Computed values

compound & space group & system & method & ionization potential [eV] & measured \\
\hline
Ba2 Sb3 & No. 14 & (10-1) facet & r2SCAN+rVV10 & 3.68 & - \\
cristobalite-like GeSe2 & I-42d & (110) surface & r2SCAN+rVV10 & 5.96 & - \\
Ba1 Ga2 Sb2 & No. 62 & (100) facet & r2SCAN+rVV10 & 3.56 & - \\
Bi2 Pb2 Te5 & No. 164 & (0001) facet & r2SCAN+rVV10 & 5.58 & - \\
Rb1 S3 Sb1 & No. 4 & (001) facet & r2SCAN+rVV10 & 5.81 & - \\
NaTaS2 & P63/mmc & (0001) surface & DFT-r2SCAN & 2.04 & - \\
As1 K1 Mg1 & No. 129 & (001) facet & DFT-r2SCAN & 2.08 & - \\
Al2 Si1 Te1 & No. 12 & (001) facet & DFT-r2SCAN & 4.14 & - \\
B2 BaS & - & (211) facet & r2SCAN+rVV10 & 4.18 & BaS (cubic, Fm-3m): ionisation energy = 4.9 eV (298 K, photoelectric threshold) \\
ordered Cd$_{0.5}$Zn$_{0.5}$Te & No. 122 & (110) facet & r2SCAN+rVV10 & 5.48 & - \\
2H-AgGaO$_2$ & - & (10-10) facet & r2SCAN+U+rVV10 & 5.61 & - \\
wurtzite-derived Mg$_2$PN$_3$ & - & (100) facet & r2SCAN+rVV10 & 3.79 & - \\